DFT results

[r2SCAN+rVV10] beryllium-doped wurtzite Zn₀.₆₇Mg₀.₃₃O (4.17% of cation sites), zero stress, single Zn₃₀Mg₁₆Be₂O₄₈ SQS, monodomain state: clamped-ion term e33^(0) = -0.48 C/m², internal-strain part of the piezoelectric stress constant e33 = 1.92 C/m², unrelaxed-ion elastic constant C33 = 300 GPa